Simulation summary

DFT (LDA) gives Pb3S2Se (C2/m) (remark: doubtful: it includes the strain energy of another functional's geometry) a formation energy from the elements of -0.67 eV per atom.
r2SCAN+D3(BJ) predicts that STaTe (R3m, rhombohedral) has a calculated energy band gap of 0.00 eV.